First-principles data

- amorphous As14Te86: r²SCAN+rVV10 (remark: a learned potential made the glass) harmonic heat capacity (500 K) 0.206 J/(g K), harmonic heat capacity (600 K) 0.206 J/(g K)
- amorphous Si38H35N27 at 2.098 g/cm³: r²SCAN+rVV10 (remark: a learned potential made the glass) harmonic heat capacity (100 K) 0.255 J/(g K), harmonic heat capacity (150 K) 0.423 J/(g K), harmonic heat capacity (200 K) 0.582 J/(g K), harmonic heat capacity (250 K) 0.726 J/(g K), harmonic heat capacity (300 K) 0.851 J/(g K), harmonic heat capacity (400 K) 1.04 J/(g K)
- amorphous C50Si50 (mass density 2.539 g cm⁻³): r²SCAN+rVV10 (remark: a learned potential made the glass; the glass is under strong stress; this method failed its lab check; its conductivities tend to be low) Allen-Feldman thermal conductivity at 300 K 1.27 W/(m K), thermal diffusivity at 300 K 0.645 mm²/s
- amorphous Ag6Te87Se7: r²SCAN+rVV10 (remark: a learned potential made the glass; its conductivities tend to be high) Cahill-Pohl minimum thermal conductivity at 300 K 0.24 W/(m K), Cahill-Pohl minimum thermal conductivity at high temperature 0.24 W/(m K), longitudinal speed of sound 2.25 km/s, transverse speed of sound 1.17 km/s
- amorphous W57Nb12B31: r2SCAN meta-GGA (remark: a learned potential made the glass; this method failed its lab check) total thermal conductivity (100 K) 1.85 W/(m K), total thermal conductivity (150 K) 2.64 W/(m K), total thermal conductivity (200 K) 3.41 W/(m K), total thermal conductivity (250 K) 4.17 W/(m K), total thermal conductivity (400 K) 6.44 W/(m K), total thermal conductivity (500 K) 7.96 W/(m K)
- amorphous Fe83B17: r2SCAN meta-GGA (remark: a learned potential made the glass) harmonic heat capacity (500 K) 0.490 J/(g K), harmonic heat capacity (600 K) 0.498 J/(g K)
- amorphous W50Nb32Ni18: r2SCAN meta-GGA (remark: a learned potential made the glass; some cells are partly ordered; this method failed its lab check) total thermal conductivity (600 K) 12.1 W/(m K)
- amorphous Sb40Se38S22: r²SCAN+rVV10 (remark: a learned potential made the glass; this method failed its lab check; its conductivities tend to be low) Allen-Feldman thermal conductivity (600 K) 0.184 W/(m K)
- amorphous (In2O3)0.46(SnO2)0.54: r²SCAN+rVV10 (remark: a learned potential made the glass) harmonic heat capacity (100 K) 0.161 J/(g K), harmonic heat capacity (150 K) 0.235 J/(g K), harmonic heat capacity (200 K) 0.292 J/(g K), harmonic heat capacity (250 K) 0.334 J/(g K), harmonic heat capacity (300 K) 0.364 J/(g K), harmonic heat capacity (400 K) 0.402 J/(g K)
- amorphous Hf69La17Al14 oxynitride with 27% N: r2SCAN meta-GGA (remark: a learned potential made the glass) static dielectric constant 21.115
- amorphous (SiO2)0.844(P2O5)0.156: r²SCAN with HSE06's shift (remark: a learned potential made the glass) calculated Tauc gap 7.648 eV, refractive index at 633 nm 1.489
- amorphous (SnO2)0.545(ZnO)0.408(Ga2O3)0.047: r²SCAN with HSE06's shift (remark: a learned potential made the glass) refractive index at 633 nm 2.056
- amorphous Si58Sr31Y11 oxide: r2SCAN meta-GGA (remark: a learned potential made the glass) formation energy -3.162 eV/atom
- amorphous Fe70Si7B5P18: r2SCAN meta-GGA (remark: a learned potential made the glass; this method failed its lab check) vibrational thermal conductivity at 300 K 0.81 W/(m K)
- amorphous Ge6Si28Te19Se47: r²SCAN with HSE06's shift (remark: a learned potential made the glass) refractive index at 1550 nm 2.371
- amorphous Si57H35C8 at 2.213 g/cm³: r²SCAN+rVV10 (remark: a learned potential made the glass; the alloy has partly unmixed) Cahill-Pohl minimum thermal conductivity at 300 K 1.2 W/(m K), Cahill-Pohl minimum thermal conductivity at high temperature 1.6 W/(m K), longitudinal speed of sound 7.40 km/s, transverse speed of sound 4.03 km/s